## MgCd3S3Te (P3m1)
DFT-PBEsol results
formation energy: -0.71 eV per atom

## La2FeIr4Pb3 (P-4m2)
DFT-PBEsol results
formation energy: -0.07 eV per atom

## Pt4Se7Te (P3m1)
optB88-vdW results
remark: doubtful: it includes the strain energy of another functional's geometry
formation energy: -0.32 eV per atom

## ReVS2Se2 (P-6m2)
rVV10 results
formation energy: -0.54 eV per atom